Crystal, Symmetry, System, Functional, CBM depth below vacuum [eV], measured
monoclinic La2N2Se, C2/c, "(101) surface plane, La-terminated, with N2Se beneath, from the bulk band edges", DFT-HSE06, 1.4, -
CaTe2O5, P21/c, "(010) surface, ending in O (out of TeO) over Ca, Te, Te (out of TeO) and O, from the bulk band edges", DFT-r2SCAN, 2.3, -
orthorhombic Ba2La2Se5, Cmce, "(001) surface plane, terminated by a half-occupied layer of Ba2Se, with LaSe2 beneath, from the bulk band edges", r2SCAN+rVV10, 2.5, -
orthorhombic In2O3 (indium sesquioxide), Pbca, "(001) surface plane, O-terminated, with In and O beneath, from the bulk band edges", DFT-r2SCAN, 4.8, In2O3 (Ia-3): electron affinity = 4.5 eV
monoclinic Re3S4Br, P2_1/c, "(001) surface plane, Br-terminated, with S, ReS2 and 2 Re beneath, from the bulk band edges", DFT-r2SCAN, 4.9, -
triclinic La6CrGe2S14, P1, "(001) surface plane, S-terminated, with S and La beneath, from the bulk band edges", DFT-HSE06, 3.6, -
tetragonal Sr3Cu2Sc2O5S2, I4/mmm, "(103) surface plane, Sr-terminated, with CuO (out of CuScO2) and S beneath, from the bulk band edges", DFT-r2SCAN, 0.6, -
monoclinic CsLa(SO4)2 (cesium lanthanum sulfate), P2_1/c, "(10-1) surface plane, terminated by Cs (out of CsLaO), with O, O, O, S, LaO (out of CsLaO) and 2 O beneath, from the bulk band edges", DFT-HSE06, -0.3, -
monoclinic Sr2Hf3O8, C2/m, "(31-1) surface plane, terminated by 2 O, with Hf beneath, from the bulk band edges", DFT-HSE06, 1.4, -
monoclinic Zn2Si2As3P, C2, "(11-1) surface plane, ZnSiAsP-terminated, with SiAs beneath, from the bulk band edges", DFT-HSE06, 3.7, -
monoclinic Na2PdO3, C2/m, "(10-1) surface plane, O-terminated, with Na2PdO beneath, from the bulk band edges", DFT-r2SCAN, 3.4, -
monoclinic C2H6CdO6 (cadmium formate dihydrate), P2_1/c, "(100) surface plane, H-terminated, with O and H beneath, from the bulk band edges", DFT-HSE06, 1.0, -
tetragonal AgMg2AlTe4, I-42m, "(101) surface plane, terminated by a half-occupied layer of Ag, with Te beneath, from the bulk band edges", r2SCAN+rVV10, 3.4, -
CaGe2O5, P-1, "(010) surface, ending in O over CaGeO, from the bulk band edges", DFT-r2SCAN, 3.5, -
cubic PbSe2 (lead diselenide), Pa-3, "(110) surface plane, Se-terminated, with Pb (out of Pb2Se2) and Se beneath, from the bulk band edges", DFT-HSE06, 3.6, -
triclinic BaBi6O4(PO4)4, P-1, "(001) surface plane, Bi-terminated, with O beneath, from the bulk band edges", DFT-r2SCAN, 2.0, -